PBE run on V2LuYO8 [I-4m2], +3% biaxial strain in the (001) plane finished: strain along the (001) plane normal = -1.485 %
PBE run on Bi4AlCdSr2 [I-4m2], -3% biaxial strain in the (001) plane finished: strain along the (001) plane normal = 4.213 %
r2SCAN run on Ru2WTi [P4/mmm], -4.5% biaxial strain in the (001) plane finished: strain along the (001) plane normal = 5.813 %
PBEsol run on Ti4CN [I-4m2], -0.5% biaxial strain in the (001) plane finished: strain along the (001) plane normal = 0.278 %
PBEsol run on natisite-type TiLi2SiO5, +0.75% biaxial strain in the (001) plane finished: strain along the (001) plane normal = -1.105 %
PBE run on ZnCdS2 [P-4m2], -3% biaxial strain in the (001) plane finished: strain along the (001) plane normal = 3.692 %
PBE run on Cd2TeSe [P-4m2], -3% biaxial strain in the (001) plane finished: strain along the (001) plane normal = 3.937 %
PBEsol run on NiNa2Cl4 [I41/amd], +4.5% biaxial strain in the (001) plane finished: strain along the (001) plane normal = -5.604 %
PBEsol run on NbVCN [P4/mmm], +2.4% biaxial strain in the (001) plane finished: strain along the (001) plane normal = -1.002 %
PBEsol run on NbRuSr2O6 [I4/m], +0.75% biaxial strain in the (001) plane finished: strain along the (001) plane normal = -0.453 %
PBEsol run on TaTiN2 [P4/mmm], +2% biaxial strain in the (001) plane finished: strain along the (001) plane normal = -0.676 %
r2SCAN run on PbSnSi2Ge4 [I-4], -1% biaxial strain in the (001) plane finished: strain along the (001) plane normal = 0.785 %